First-principles data

amorphous Al62Si38 oxynitride with 43% N; r2SCAN meta-GGA (remark: a learned potential made the glass); static relative permittivity: 8.09
amorphous InZnHfOx (In:Zn:Hf = 43:32:25); r2SCAN meta-GGA (remark: a learned potential made the glass); static relative permittivity: 17.7